Within r2SCANh, Cu1 Li11 Nb4 O48 Te8 Zr4 [P1, No. 1] is found to have a calculated E_g (with SOC) of 1.49 eV and an energy relative to competing phases of 19 meV atom⁻¹. Within RPBE, the (0001) surface of Ti2MoReRh2C3 [P63mc] (slab: large) is found to have an energy of adsorption of H₂O (GGA-RPBE) of -0.21 eV, an energy of adsorption of NH₃ (GGA-RPBE) of -0.66 eV and an E_ads(H₂O) − E_ads(NH₃) (RPBE) of 0.45 eV. NaZr7Al6C10Bi2 [P-3m1] was studied in r²SCAN, where its net magnetization equals 0.00 μB/atom. Bi2 Ca1 Se4 [R-3m, No. 166] was studied in r2SCAN+rVV10, where its ΔH_f equals -0.96 eV atom⁻¹. K2 O13 W4 [P-3, No. 147] was studied in HSE, where its calculated E_gap equals 3.42 eV. Within r²SCAN, Al3 Co1 Nb2 [P6₃/mmc, No. 194] is found to have a calculated E_gap of 0.00 eV. Mo26Sn [Im-3m] was studied in r²SCAN, where its mass density equals 10.18 g/cm^3, its energy relative to competing phases equals 20 meV atom⁻¹, its atomisation energy per atom equals 5.52 eV atom⁻¹ and its D(E_F) equals 0.51 per eV per atom. F1 Nb1 O3 Sr1 [Pna2₁, No. 33] was studied in r²SCAN, where its mass density equals 4.92 g/cm^3 and its atomisation energy per atom equals 6.21 eV atom⁻¹. Within r2SCAN+rVV10, Al1 Ga1 In1 Os1 [Pmn2₁, No. 31] is found to have a cell volume per atom of 19.2 Å3/atom. Within r2SCAN+rVV10, a neutral I vacancy in Cs8PdI6 [I4/mmm] is found to have a vacancy-induced change in total magnetic moment of 1 Bohr magnetons. The (113) surface of ZrZnGa2 [P42/mmc] was studied in r²SCAN, where its work function equals 4.15 eV. Within r²SCAN, H6 Ir1 Y1 [R-3m, No. 166] is found to have a calculated E_gap of 2.36 eV.